DFT results

## TiSi (titanium monosilicide) [Cmmm], (010) facet, 6.3 Å thick film
PBE results
work function: 3.56 eV

## TiRuNiAl [P4mm], (110) surface, 8.6 Å film
PBEsol results
work function: 4.59 eV